First-principles data

- amorphous La2Si2O7, one Kr atom, at one cell's bottleneck, in a ring of 5 La and 5 O atoms, centred 1.63 Å from the nearest atom of the undisturbed glass, closest contact Kr to O 2.67 Å: r2SCAN+rVV10 (remark: a learned potential made the glass; bonds of the glass change; a lower path may be missing; the top is approximate, as no saddle converged) jump length across the barrier 4.4 Å, max. net displacement of a matrix atom in the diffusion jump 1.1 Å, single-jump E_a from the less stable side (coarser settings) 0.67 eV, single-hop migration barrier from the deeper site (coarser settings) 3.43 eV